DFT results

C$_{10}$H$_{12}$N$_{2}$O$_{8}$Se$_{2}$ [No. 2] / vdW-DF-C09 (remark: doubtful) / electron effective mass m*: 5.74 m_e
TiNaS$_{2}$ [No. 164], at 15 GPa / PBEsol+DMFT / largest paramagnetic-state d-shell local moment at long times: 0.248 μB / largest instantaneous d-shell magnetic moment: 1.540 μB / ratio of the quasiparticle effective mass to the band mass: 1.277
SnGeSeTe [R3m], +1% biaxial strain in the (10-10) plane / DFT-HSE06 / volume: 28.1 Å³/atom
ZrAl3-type InPd$_{3}$ [No. 139], -0.5% biaxial strain in the (001) plane / DFT-r2SCAN / energy relative to the unstrained structure: 0.298 meV per atom / mean in-plane stress σ$_{∥}$ (positive = tensile): -0.604 GPa
CdB2O4 [I4/m], -1.2% uniaxial strain along [001] / G0W0+BSE / ground-state direct-exciton binding energy: 0.729 eV / refractive index at 589 nm including excitonic effects: 1.784
AlIn$_{2}$Se$_{4}$ [No. 113] / MS-PBEl / E$_{f}$: -0.53 eV/atom
Al$_{2}$Zn$_{5}$Ca$_{2}$ [No. 123], on the lattice of Ca2Ag5Al2 / DFT-PBEsol (remark: doubtful) / near-Fermi-level density of states (DOS, window half-width ≈ 0.2 eV): 0.410 states/eV per atom
AsN$_{9}$ [No. 148] / HSE06+BSE / ground-state direct-exciton binding energy: 2.439 eV / spectral position of the lowest-energy bright exciton: 3.395 eV
Eu$_{2}$H$_{3}$I [No. 164] / M06-SX / magnetic moment: 2.33 μB/atom
CaTiP2O8 [C2/m, no. 12], (100) biaxial strain, ε = +3.6% / DFT-r2SCAN / strong optical absorption onset E$_{onset}$ at 10 μm⁻¹: 3.388 eV / optical reflectivity at a wavelength of 589 nm: 10.74 % / refractive index at a wavelength of 589 nm: 1.975 / Im(ñ) at 589 nm: 0.000 / refractive index at a wavelength of 193 nm: 1.731 / Im(ñ) at 193 nm: 0.353
CoTeCl [P-1], on the lattice of CoSeCl / rVV10 (remark: doubtful) / harmonic mean of the directional hole effective masses: 1.111 m_e
SnZn$_{2}$PbS$_{4}$ [No. 47] / optPBE-vdW / near-Fermi-level density of states (DOS, window half-width ≈ 0.2 eV): 0.208 states/eV per atom